Calculated properties

When Li4Be3(PO4)3Br (P-43n) is calculated with r2SCAN meta-GGA (remark: signs depend on the cell's orientation), the ions' part of the Pockels coefficient (r41) is -0.03 pm/V.

When Zn4TeSe2S (I-42m) is calculated with r2SCAN meta-GGA (remark: signs depend on the cell's orientation), the ions' part of the Pockels coefficient (r63) is -0.24 pm/V and the ions' part of the Pockels coefficient (r41) is -0.25 pm/V.

We ran r2SCAN and r2SCAN+rVV10 on Mg5TeSe4 (I-4m2) (remark: signs depend on the cell's orientation) and found that its ions' part of the Pockels coefficient (r13) is -0.60 pm/V and its ions' part of the Pockels coefficient (r51) is -0.63 pm/V.

When GeAsP (P21) is calculated with r2SCAN and r2SCAN+rVV10 (remark: signs depend on the cell's orientation), the ions' part of the Pockels coefficient (r52) is 0.51 pm/V, the ions' part of the Pockels coefficient (r41) is 0.47 pm/V, the ions' part of the Pockels coefficient (r63) is -0.03 pm/V, the ions' part of the Pockels coefficient (r32) is -0.59 pm/V, the ions' part of the Pockels coefficient (r12) is -0.32 pm/V and the ions' part of the Pockels coefficient (r61) is 0.03 pm/V.

We ran r2SCAN meta-GGA on BaMgO2 (P3121) (remark: signs depend on the cell's orientation) and found that its ions' part of the Pockels coefficient (r11) is -2.76 pm/V and its ions' part of the Pockels coefficient (r41) is -0.09 pm/V.

We ran r2SCAN meta-GGA on trisodium trithioarsenite (P213) (remark: signs depend on the cell's orientation) and found that its ions' part of the Pockels coefficient (r41) is 0.38 pm/V.

We ran r2SCAN meta-GGA on Ca4As2S (I-42d) (remark: signs depend on the cell's orientation) and found that its ions' part of the Pockels coefficient (r63) is -0.89 pm/V and its ions' part of the Pockels coefficient (r41) is -0.89 pm/V.

We ran r2SCAN meta-GGA on HgGa4P4Se (R3m) (remark: signs depend on the cell's orientation) and found that its ions' part of the Pockels coefficient (r22) is 1.92 pm/V, its ions' part of the Pockels coefficient (r51) is 1.50 pm/V, its ions' part of the Pockels coefficient (r33) is 0.55 pm/V and its ions' part of the Pockels coefficient (r13) is -0.36 pm/V.

When CaLa2HfO6 (R3) is calculated with r2SCAN meta-GGA (remark: signs depend on the cell's orientation), the ions' part of the Pockels coefficient (r13) is -3.69 pm/V, the ions' part of the Pockels coefficient (r11) is -1.21 pm/V, the ions' part of the Pockels coefficient (r22) is -1.04 pm/V, the ions' part of the Pockels coefficient (r33) is 0.37 pm/V, the ions' part of the Pockels coefficient (r51) is -0.15 pm/V and the ions' part of the Pockels coefficient (r41) is 0.10 pm/V.

When La2WO6 (P212121) is calculated with r2SCAN meta-GGA (remark: signs depend on the cell's orientation), the ions' part of the Pockels coefficient (r41) is -0.21 pm/V, the ions' part of the Pockels coefficient (r52) is -0.11 pm/V and the ions' part of the Pockels coefficient (r63) is -0.02 pm/V.

When Mg2HgCdS4 (I-42m) is calculated with r2SCAN meta-GGA (remark: signs depend on the cell's orientation), the ions' part of the Pockels coefficient (r41) is 2.39 pm/V and the ions' part of the Pockels coefficient (r63) is 1.63 pm/V.

When Sr2Zn2O2TeS (P3m1) is calculated with r2SCAN meta-GGA (remark: signs depend on the cell's orientation), the ions' part of the Pockels coefficient (r33) is -1.43 pm/V, the ions' part of the Pockels coefficient (r51) is -0.58 pm/V, the ions' part of the Pockels coefficient (r13) is -0.42 pm/V and the ions' part of the Pockels coefficient (r22) is 0.39 pm/V.

We ran r2SCAN meta-GGA on Ag2BeGeS4 (I-4) (remark: signs depend on the cell's orientation) and found that its ions' part of the Pockels coefficient (r41) is -1.36 pm/V, its ions' part of the Pockels coefficient (r63) is -1.08 pm/V, its ions' part of the Pockels coefficient (r13) is -0.02 pm/V and its ions' part of the Pockels coefficient (r51) is 0.43 pm/V.

We ran r2SCAN and r2SCAN+rVV10 on HgCd4S5 (R3m) (remark: signs depend on the cell's orientation) and found that its ions' part of the Pockels coefficient (r22) is 2.91 pm/V, its ions' part of the Pockels coefficient (r33) is -1.79 pm/V, its ions' part of the Pockels coefficient (r13) is 1.64 pm/V and its ions' part of the Pockels coefficient (r51) is 1.51 pm/V.

When In2TeSe2 (I41md) is calculated with r2SCAN and r2SCAN+rVV10 (remark: signs depend on the cell's orientation), the ions' part of the Pockels coefficient (r33) is -0.47 pm/V, the ions' part of the Pockels coefficient (r51) is -1.16 pm/V and the ions' part of the Pockels coefficient (r13) is -0.02 pm/V.

When Ca2InGaS5 (Cmc21) is calculated with r2SCAN meta-GGA (remark: signs depend on the cell's orientation), the ions' part of the Pockels coefficient (r23) is 2.33 pm/V, the ions' part of the Pockels coefficient (r13) is 0.90 pm/V, the ions' part of the Pockels coefficient (r51) is -0.33 pm/V, the ions' part of the Pockels coefficient (r42) is -0.14 pm/V and the ions' part of the Pockels coefficient (r33) is -0.04 pm/V.